Simulation summary

Compound	System	Theory	Remark	Result
the aqueous oxidation of the Si-H bond of Si(SiH3)3-H (a cluster model of silicon) by H2SO5	3 further explicit waters, etchant at 1 mol/L, its parts already together, one-step oxidation	ωB97M-V/SMD//B3LYP-D4	this method missed its lab check; the change with temperature is unreliable; B3LYP-D4 and ωB97M-V disagree, so the saddle may be misplaced; probably too high, as this functional overestimates saddles with a long O-O bond	Gibbs free energy barrier at 80 °C (largest rise from the reactants or any preceding minimum) 148.7 kJ/mol; decadic logarithm of the Eyring–Polanyi rate per bond in s⁻¹ at 80 °C with the pre-formed etchant complex at 1 mol dm⁻³ -9.1; Gibbs free energy barrier at 130 °C (largest rise from the reactants or any preceding minimum) 157.0 kJ/mol; decadic logarithm of the Eyring–Polanyi rate per bond in s⁻¹ at 130 °C with the pre-formed etchant complex at 1 mol dm⁻³ -7.4
amorphous InGaZnO4 with no adsorbates or capping groups	etch step *ZnF + HF(g) → *ZnF-F + H (on 1 O) (HF splitting its H-F bond; once the site has reacted with 1 HF), at a site with one Zn that starts bonded to F at 1.96, O at 1.96, O at 1.98 and O at 2.04 Å, 1.16 nm² cell	r2SCAN+rVV10	not checked against measurements; an adsorbed atom ends beneath the surface; one patch of a glass that a learned potential made; other bonds change too; the reference surface relaxed to a lower form	energy of the same dissociation (from the separated reactants to its lowest product found, which may be bonded otherwise than in the equation) -1.40 eV
low quartz (SiO2)	substitutional C impurity at the Si site complexed with a substitutional P impurity at the Si site, lowest-energy configuration for each charge state	DD-r2SCAN	not checked against measurements	lowest principal value of the elastic dipole tensor for q = +1, EF = E_VBM (positive = expansive) -10.3 eV; elastic dipole tensor, middle principal component, q = +1, EF at VBM, positive if the defect expands the lattice -8.0 eV; most positive principal value of the elastic dipole tensor for charge state +1, Fermi level pinned at the VBM (positive for an expansive defect) 0.2 eV
Br in place of one Pd atom 3.9 Å below the Pd(100) surface	-	r2SCAN+rVV10 on rescaled rev-vdW-DF2 geometries	the same calculation in rev-vdW-DF2 missed its lab check on pure metals	formation energy of substitutional Br on the Pd site relative to HBr(g) − 1/2 H2(g) and Pd(s) 1.51 eV
an O vacancy near the interface of amorphous HfO2 on amorphous InGa3Zn2O8	2.0 Å into the amorphous HfO2 from interface 1, total charge +1, reaction: H in the O vacancy → the vacancy + H on a nearby anion	HSE06 hybrid DFT	one path at one site in one model; may include a change elsewhere in the stack; not checked against measurements	forward activation energy 1.57 eV
YAG (Y3Al5O12)	substitutional N impurity at the O site	HSE06 hybrid DFT	an unsure finite-size correction; the carriers may be the host's own; a charge may not be stable; the host's gap may be too narrow; not checked against measurements	(4+/5+) CTL above the VBM 0.44 eV; (4+/5+) CTL below the CBM 5.85 eV
isolated neutral Li–Ge diatomic system	lowest-energy state found, separate α and β spatial orbitals	scalar-relativistic r2SCAN	-	excess of α over β electrons at an interatomic distance of 0.3 Å 1; excess of α over β electrons at an interatomic distance of 0.35 Å 1; excess of α over β electrons at an interatomic distance of 0.4 Å 1; excess of α over β electrons at an interatomic distance of 0.45 Å 1; excess of α over β electrons at an interatomic distance of 0.5 Å 1; excess of α over β electrons at an interatomic distance of 0.6 Å 1
dissociative electron ionisation of an isolated GeHFCl2 molecule into GeHCl2⁺, atomic fluorine and 2 outgoing electrons	-	CCSD(T)//ωB97X-D3(BJ)	not checked against measurements	0 K thermochemical threshold energy 13.52 eV
aqueous deprotonation with ligand loss [Cu(C2H3O2)(H2O)5]⁺ → [Cu(C2H3O2)(OH)(H2O)3] + H2O + H⁺	ligand, in any protonation state: acetate	ωB97M-V/SMD//B3LYP-D4 with no outer waters and a literature proton hydration energy	this method missed its lab check; the method's mean absolute error on like measurements is 4.1 log units	pK_a at 25 °C 5.6; standard Gibbs energy of reaction (ΔrG°) at 25 °C 31.7 kJ/mol
gas-phase dissociative electron attachment e⁻ + InMe2(NMe2) → InMe2⁻ + NMe2	-	ωB97M-V//ωB97X-D3(BJ)	not checked against measurements	0 K thermochemical threshold energy 1.46 eV
gaseous RhBr4	name: rhodium tetrabromide	ωB97M-V//ωB97X-D3(BJ)	spin-contaminated	cation relaxation energy (E_relaxed − E_neutral geometry) -0.41 eV
AbbA BaC-stacked antiparallel heterobilayer of SnS2 on GaS	atomic planes listed from the bottom, A/B/C for anions, layers strained to share one in-plane unit cell	rev-vdW-DF2 with spin-orbit coupling	not checked against measurements	valence band edge Ev relative to the upper vacuum level (at fractional position 0.24 along the line from Γ to K) -6.346 eV; proportion of the valence-band-edge state localised in layer 1 from the bottom 90 %; proportion of the valence-band-edge state localised in layer 2 from the bottom 10 %; EC(M) − E_vac,top -5.429 eV; wavefunction weight on layer 1 from the bottom at the conduction band edge Ec 3 %; wavefunction weight on layer 2 from the bottom at the conduction band edge Ec 97 %
Rh(C2H5)F3* dissociation to Rh(C2H5)F2* + F* on the RhAl(110) surface exposing both Al and Rh	-	harmonic transition-state theory on rev-vdW-DF2	this method missed its lab check on barriers	log10(k1/s⁻¹), forward step, T = 200 °C 10.6; log10(k1/s⁻¹), forward step, T = 300 °C 11.2; log10(k1/s⁻¹), forward step, T = 400 °C 11.6; log10(k_rev/s⁻¹) at 300 °C, per site at unit coverages 8.8
[SeO3]²⁻ dissolved in water	trigonal pyramidal, spin multiplicity 1	B3LYP-D4/C-PCM with no outer waters	-	highest ν_harm 755 1/cm
O-deficient site (V_O) with 2 F added, close to the a-HfO2/a-In3GaZn2O8 interface	0.0 Å into the a-HfO2 from interface 2	r2SCAN meta-GGA	one site in one model; includes a wider rearrangement of the stack; a lower structure may be missing; not checked against measurements	binding energy, positive = bound, referenced to 2 separate F interstitial atoms 5.7 Å into the amorphous HfO2, at EF = EV(a-In3GaZn2O8) 0.15 eV; dissociation energy into 2 separate interstitial F atoms 5.7 Å into amorphous HfO2 (positive if bound), Fermi level at midgap in amorphous In3GaZn2O8 1.29 eV; dissociation energy into 2 separate interstitial F atoms 5.7 Å into amorphous HfO2 (positive if bound), Fermi level at the conduction band minimum of amorphous In3GaZn2O8 1.29 eV
N2H4* on Mo(321)	-	rev-vdW-DF2	this method missed its lab check on binding energies	adsorption free energy in the harmonic approximation at 200 °C and 10 Pa -0.61 eV; adsorption free energy in the harmonic approximation at 300 °C and 10 Pa -0.36 eV; adsorption free energy in the harmonic approximation at 400 °C and 10 Pa -0.11 eV